Computed values

| Formula | System | Functional | Remark | ΔE_seg (reference: same defect in bulk WSi2, negative = segregation favored) [eV] |
|---|---|---|---|---|
| diffusion of the pair of substitutional Ru and a vacancy on Si sites along the (112)[1-10] symmetric tilt grain boundary in C11b WSi2 | - | PBEsol | not checked against measurements | -2.75 |
| diffusion of the interstitial O along the coincidence interface of tetragonal WSi2(110) with N-terminated TiN(111) | matched at 4:9 surface cells, rotated by 0.2°, TiN strained by 1.2% and 0.4% | RPBE | the same calculation in r2SCAN missed its lab check; an idealized interface; some host atoms leave their sites in the lowest form | -3.79 |